Calculated properties

Task: estimate the PBEsol result for lithium aluminum disulfide (P-3m1).
Answer: bulk modulus 66 GPa

Q: What does HSE06 give for RhTaZr2 (P4/mmm)?
A: The bulk modulus is 161 GPa.

Task: estimate the PBEsol result for In2Ni3Ca (P6/mmm).
Answer: bulk modulus 101 GPa

Task: estimate the PET-OMat-S (machine-learned potential) result for RuYSi (P4/nmm).
Answer: bulk modulus 98 GPa